When Na4IrO4 [I4/m, No. 87] (-2.4% uniaxial deformation along [110]) is calculated with SevenNet-0 (machine-learned potential), the energy relative to the unstrained cell is 0.610 meV/atom and the uniaxial stress, positive in tension is -0.695 GPa.
When Ti2NbN3 [Immm, No. 71] (under biaxial strain of -2% in the (100) plane) is calculated with PET-MAD-S 1.6 (machine-learned potential), the energy relative to the unstrained cell is 12.03 meV/atom and the mean in-plane stress, positive in tension is -10.12 GPa.
When ordered W0.5Mo0.5Se2 [P-3m1, No. 164] (uniaxial [11-20] strain of -1.5%, laterally clamped) is calculated with GFN1-xTB (tight binding), the energy relative to the unstrained cell is 2.153 meV/atom and the uniaxial stress, positive in tension is -2.442 GPa.
When CsAlO2 [Fd-3m] (+1% biaxial strain in the (001) plane) is calculated with PET-OMat-S (machine-learned potential), the energy relative to the unstrained cell is 1.102 meV/atom and the mean in-plane stress, positive in tension is 1.036 GPa.
We ran CHGNet 0.3.0 (machine-learned potential) on NaFeO2 [R-3m] (+1.6% uniaxial strain along [0001], other dimensions held) and found that its energy relative to the unstrained cell is 0.989 meV/atom and its uniaxial stress, positive in tension is 1.788 GPa.
When titania [P3_221, No. 154] ((0001)-plane biaxial strain: +1.6%, cell clamped out of plane) is calculated with LAK, the energy relative to the unstrained cell is 4.399 meV/atom and the mean in-plane stress, positive in tension is 2.583 GPa.
When ScInGaAlS6 [R3, No. 146] (under biaxial strain of -1.5% in the (11-20) plane) is calculated with PET-OMAD-S+D3(BJ) (machine-learned potential), the energy relative to the unstrained cell is 3.912 meV/atom and the mean in-plane stress, positive in tension is -2.224 GPa.
We ran DFT-PBEsol on 14H-silicon carbide (under biaxial strain of -3% in the (10-10) plane) (remark: doubtful) and found that its energy relative to the unstrained cell is 34.92 meV/atom.
We ran DFT-PBEsol on calcium nitride hydride [P-3m1, No. 164] (-1% uniaxial deformation along [0001]) and found that its energy relative to the unstrained cell is 0.640 meV/atom and its uniaxial stress, positive in tension is -1.108 GPa.
We ran MACE-MPA-0 (machine-learned potential) on α-potassium hydrogen difluoride (-0.75% uniaxial deformation along [100]) and found that its energy relative to the unstrained cell is 0.109 meV/atom and its uniaxial stress, positive in tension is -0.321 GPa.
When FePtNi6 [P4/mmm] (+3.38% shear strain between [100] and [001]) is calculated with EAM (force field), the energy relative to the unstrained cell is 4.649 meV/atom and the shear stress is 3.938 GPa.
We ran GFN1-xTB (tight binding) on In3P2As [Imm2] (+4.5% uniaxial strain along [100], other dimensions held) and found that its energy relative to the unstrained cell is 15.56 meV/atom and its uniaxial stress, positive in tension is 3.991 GPa.
When Pb3SnSeTe3 [P4/mmm, No. 123] (+0.5% uniaxial deformation along [110]) is calculated with GFN1-xTB (tight binding), the energy relative to the unstrained cell is 0.666 meV/atom and the uniaxial stress, positive in tension is 1.530 GPa.
We ran DFT-PBEsol on wurtzite gallium antimonide [P6_3mc, No. 186] (under biaxial strain of +2% in the (10-10) plane) and found that its energy relative to the unstrained cell is 6.942 meV/atom and its mean in-plane stress, positive in tension is 2.046 GPa.
We ran GFN1-xTB (tight binding) on Ga2Al3P2As3 [Imm2, No. 44] (under biaxial strain of -3% in the (100) plane) and found that its energy relative to the unstrained cell is 16.42 meV/atom and its mean in-plane stress, positive in tension is -4.002 GPa.
We ran PET-OMat-S (machine-learned potential) on Ba3Sr3Mn2N6 [P-6, No. 174] (under biaxial strain of +3% in the (0001) plane) and found that its energy relative to the unstrained cell is 2.517 meV/atom and its mean in-plane stress, positive in tension is 0.363 GPa.
When Ba2PbSnO6 [P4/mmm] (-3% biaxial strain in the (001) plane) is calculated with PET-OMAD-S (machine-learned potential), the energy relative to the unstrained cell is 25.61 meV/atom and the mean in-plane stress, positive in tension is -9.734 GPa.
When Hf3NbO8 [P-4m2, No. 115] (under biaxial strain of +0.8% in the (110) plane) is calculated with DFT-r2SCAN, the energy relative to the unstrained cell is 1.570 meV/atom and the mean in-plane stress, positive in tension is 3.213 GPa.
We ran DFT-PBE on α-Si3N4 [P31c] (+2.4% biaxial strain in the (0001) plane, other dimensions held) (remark: doubtful) and found that its energy relative to the unstrained cell is 19.51 meV/atom.
We ran DFT-PBEsol on Sn2Sb2Se5 [Cm, No. 8] (under biaxial strain of +2.4% in the (001) plane) (remark: doubtful) and found that its energy relative to the unstrained cell is 8.994 meV/atom.
When Ag5CuSn2 [Pmm2] (+6.75% shear strain between [010] and [100]) is calculated with MACE-MPA-0 (machine-learned potential), the energy relative to the unstrained cell is 4.525 meV/atom and the shear stress is 1.143 GPa.
We ran DFT-PBE on Ba2InNbO6 [P4/mmm] (+1% biaxial strain in the (001) plane, other dimensions held) and found that its energy relative to the unstrained cell is 2.660 meV/atom and its mean in-plane stress, positive in tension is 3.257 GPa.
When In2Ga5As7 [R3m, No. 160] (under biaxial strain of +1% in the (0001) plane) is calculated with GFN1-xTB (tight binding), the energy relative to the unstrained cell is 1.599 meV/atom and the mean in-plane stress, positive in tension is 1.041 GPa.
We ran PET-OMat-S (machine-learned potential) on CoNiGeSi [P4mm, No. 99] (under biaxial strain of -3% in the (100) plane) and found that its energy relative to the unstrained cell is 10.72 meV/atom and its mean in-plane stress, positive in tension is -5.280 GPa.